Formula & System & Theory & Remark & E_B(C 1s) (E_F = 0, calibrated to one experimental line) [eV] \\
\hline
clean Ru(0001) & C atom (in C6H5CoO; bonded to O and Co, and to 3 Ru of the surface) of reacted CoCp(CO)2 (split into C6H5CoO (on Ru) and CO (on Ru)), coverage 0.99 per nm² & RPBE ΔSCF on r2SCAN+rVV10 geometries & its lab check passed, but had no case like this; other products may be lower & 285.21 \\